ScZrTe in P4/nmm, (100) surface plane, film 12.2 angstroms in thickness; r2SCAN; average nearest-neighbour interatomic distance: 2.944 Å; separation of the film's two opposite outermost atomic planes: 10.52 Å; shortest interatomic distance: 2.916 Å
TiIrCuAl in F-43m, (110) surface plane, film 6.4 angstroms in thickness; PBEsol; surface energy: 2.0 J m-2